We ran rigid-ion Morse (force field) on ZnMg₄O₅ (I4/mmm) (+2.4% (001) biaxial strain, out-of-plane dimension fixed) and found that its strain energy is 12.41 meV/atom and its average in-plane normal stress (+ tensile, − compressive) is 8.136 GPa. When Au2InAlS2Se2 (C2) (-1% biaxial strain in the (010) plane) is calculated with PBEsol, the strain energy is 0.860 meV/atom and the average in-plane normal stress (+ tensile, − compressive) is -0.581 GPa. We ran LDA on AlGaTeS (P3m1) ((0001) biaxial strain, ε = -2.4%) and found that its strain energy is 10.15 meV/atom and its average in-plane normal stress (+ tensile, − compressive) is -2.778 GPa. We ran CHGNet 0.3.0 (machine-learned potential) on GaSc₂N₃ (P-3m1) ((0001) biaxial strain, ε = -0.5%) and found that its strain energy is 0.445 meV/atom and its average in-plane normal stress (+ tensile, − compressive) is -1.326 GPa. We ran PET-OMat-S (machine-learned potential) on Na2ThAs2 (P-3m1) (-1.2% biaxial strain in the (11-20) plane) and found that its strain energy is 2.064 meV/atom and its average in-plane normal stress (+ tensile, − compressive) is -1.034 GPa. We ran r²SCAN on Sr₃SSe₂ (P-3m1) (+0.5% uniaxial deformation along [1-100]) and found that its strain energy is 0.160 meV/atom and its uniaxial tensile stress (negative in compression) is 0.346 GPa. We ran rVV10 on I (P2/c) ((001) biaxial strain, ε = -1%) and found that its strain energy is 0.291 meV/atom and its average in-plane normal stress (+ tensile, − compressive) is -0.111 GPa. We ran MACE-MPA-0 (machine-learned potential) on CdCaSrAsSb (Cmc2₁) (-1% uniaxial deformation along [100]) and found that its strain energy is 0.571 meV/atom and its uniaxial tensile stress (negative in compression) is -0.621 GPa. We ran LAK on L12 Mn₃Ge (Pm-3m) (+2% (001) biaxial strain, out-of-plane dimension fixed) (remark: doubtful) and found that its strain energy is 4.431 meV/atom and its average in-plane normal stress (+ tensile, − compressive) is 2.527 GPa. We ran TM on LaBaNO (R3m) ((10-10) biaxial strain, ε = +0.5%) and found that its strain energy is 0.203 meV/atom and its average in-plane normal stress (+ tensile, − compressive) is 0.510 GPa. When Bi₂S₃ (R-3c) (+1.6% uniaxial deformation along [0001]) is calculated with SOGGA, the strain energy is 0.524 meV/atom and the uniaxial tensile stress (negative in compression) is 0.410 GPa. When LiNbO3-type TiZnO₃ (R3c) (-1.6% uniaxial deformation along [1-100]) is calculated with PET-MAD-S 1.6 (machine-learned potential), the strain energy is 1.845 meV/atom and the uniaxial tensile stress (negative in compression) is -3.721 GPa. When GaInSc₂N₄ (R3m) (+2.4% uniaxial deformation along [0001]) is calculated with PBEsol, the strain energy is 7.061 meV/atom and the uniaxial tensile stress (negative in compression) is 8.880 GPa. When In7P2As2Sb3 (R3m) (+1.2% uniaxial strain along [0001]) is calculated with r²SCAN, the strain energy is 1.189 meV/atom and the uniaxial tensile stress (negative in compression) is 1.043 GPa. When Mn₃Si (Fm-3m) (-3.6% [001] uniaxial strain, lateral dimensions fixed) is calculated with r²SCAN (remark: doubtful), the strain energy is 18.56 meV/atom and the uniaxial tensile stress (negative in compression) is -15.95 GPa. When Mg₃RbKGeP₄ (P2) (-2.4% uniaxial deformation along [001]) is calculated with LDA, the strain energy is 1.682 meV/atom and the uniaxial tensile stress (negative in compression) is -0.912 GPa. We ran PET-OMAD-S+D3(BJ) (machine-learned potential) on MgBaPH (P6₃mc) ((0001) biaxial strain, ε = -3%) and found that its strain energy is 14.07 meV/atom and its average in-plane normal stress (+ tensile, − compressive) is -3.675 GPa. We ran PBEsol on ThNBr (P4/nmm) ((001) biaxial strain, ε = -0.5%) (remark: doubtful: it relaxed to a cell whose proportions differ from the given one's by over 8%) and found that its strain energy is 0.478 meV/atom and its average in-plane normal stress (+ tensile, − compressive) is -0.781 GPa. When 2H-WSe₂ (+3% [11-20] uniaxial strain, lateral dimensions fixed) is calculated with rev-vdW-DF2, the strain energy is 10.01 meV/atom and the uniaxial tensile stress (negative in compression) is 5.066 GPa. We ran PBEsol on K3AlP2 (Ibam) (+0.8% biaxial strain in the (001) plane) and found that its strain energy is 0.518 meV/atom and its average in-plane normal stress (+ tensile, − compressive) is 0.361 GPa. When Pb3Zn2Se5 (R3m) (+2% biaxial strain in the (0001) plane) is calculated with rVV10, the strain energy is 4.773 meV/atom and the average in-plane normal stress (+ tensile, − compressive) is 1.309 GPa. We ran PBEsol on zinc-blende ZnS (F-43m) (+3% uniaxial deformation along [110]) and found that its strain energy is 4.769 meV/atom and its uniaxial tensile stress (negative in compression) is 2.730 GPa. We ran r²SCAN+D4 on ZnMgSSe (P-4m2) ((001) biaxial strain, ε = +3%) and found that its strain energy is 7.881 meV/atom and its average in-plane normal stress (+ tensile, − compressive) is 1.810 GPa. We ran MACE-MPA-0+D3(BJ) (machine-learned potential) on Mg₂SrCs₂S₄ (C2/m) ((001) biaxial strain, ε = +0.8%) and found that its strain energy is 0.699 meV/atom and its average in-plane normal stress (+ tensile, − compressive) is 0.473 GPa.